DFT results

formula & symmetry & system & theory & result \\
\hline
Li2 Ni1 O12 P4 & Pnma, No. 62 & - & HSE06 & average volume per atom 12 Å³ per atom \\
Al1 B1 O6 Si1 V1 & C2, No. 5 & - & r2SCAN+U & average volume per atom 9 Å³ per atom \\
francium manganese chloride Fr$_{4}$MnCl$_{6}$ & P4/m, No. 83 & - & r2SCAN+U+rVV10 & bulk modulus 19 GPa \\
HfNbSi2 & P21/c & no spin & r²SCAN & formation energy -0.6 eV per atom \\